DFT results

1. ScGe2BiTe5 in No. 156, -2% biaxial strain in the (0001) plane: rev-vdW-DF2 electron band mass 1.12 m₀
2. BaSrCu2S2F2 in No. 99: LDA (remark: doubtful) electron band mass 0.51 m₀
3. cubic Bi2Sn2O7: HLE16 (remark: doubtful) electron band mass 7.78 m₀
4. In4AlP3SbAs in Cc, P1 order with 100% unlike pairs: PBEsol electron band mass 0.04 m₀
5. La3Au3Bi2AsH3 in No. 146: TASK electron band mass 0.61 m₀
6. LiBSe2 in No. 122, -1.5% uniaxial strain along [001], other dimensions held: MS0 electron band mass 0.40 m₀
7. Mg4Zn3O7 in No. 166, -3% biaxial strain in the (0001) plane, other dimensions held: PBEsol electron band mass 0.35 m₀
8. BaScCuSe3 in No. 63, +3% uniaxial strain along [100], other dimensions held: PBEsol electron band mass 0.70 m₀
9. C2H7N3S2 in No. 2, at 1 GPa: rVV10 electron band mass 1.63 m₀
10. Na2TlAsO4 in I-42m: MS1 electron band mass 0.71 m₀
11. Mg2Zn3Se3Te2 in No. 160, at 1 GPa: PBEsol electron band mass 0.11 m₀
12. ZrTiO4 in I41md, at 6 GPa: revTPSS electron band mass 1.14 m₀
13. C2N2S3 in Pnma, at 6 GPa: rev-vdW-DF2 electron band mass 0.67 m₀
14. C10H10O4S2 in No. 2, at 8 GPa: rVV10 (remark: doubtful) electron band mass 1.79 m₀
15. Sc2AsSbO8 in No. 65: mTASK electron band mass 0.38 m₀
16. SrCa2TeN4 in Pmn21: r2SCAN electron band mass 0.36 m₀